First-principles data

wurtzite AlN, defect pair of carbon incorporated on the nitrogen sublattice and carbon incorporated on the nitrogen sublattice, charge +1, spin 1/2, about Cs symmetry, nucleus: Al with 4 N at 1.88 to 1.90 Å, 4.92 Å from the atom with the most spin, mean of 2 alike by PBEsol on HSE06 geometries (remark: this charge is never the stable one) => e²qQ/h of ²⁷Al 1.64 MHz, atomic spin population (Voronoi partitioning) 0.003 electrons
α-Al$_2$O$_3$, defect pair of calcium incorporated on the aluminum sublattice and nitrogen incorporated on the oxygen sublattice, charge -1, spin 1/2, about C1 symmetry, nucleus: Al with 5 O at 1.87 to 1.99 Å and 1 N at 1.90 Å, 1.9 Å from the atom with the most spin by DD-PBE0 on HSE06 geometries => e²qQ/h of ²⁷Al -5.05 MHz, atomic spin population (Voronoi partitioning) 0.001 electrons